With r2SCAN, we obtain for La3Mg2Al [P-3m1] a magnitude of the Al quadrupole coupling constant of 0.396 MHz and a maximum aluminum nuclear quadrupole resonance (NQR) frequency of 0.119 MHz.
Calculations on hexagonal CaZnSn [No. 194] with r2SCAN yield a magnitude of the Zn quadrupole coupling constant of 28.1 MHz, a maximum zinc nuclear quadrupole resonance (NQR) frequency of 8.44 MHz, a Vzz(Sn) of -3.69 ×10²¹ V/m² and a Sn quadrupolar asymmetry parameter ηQ of 0.00.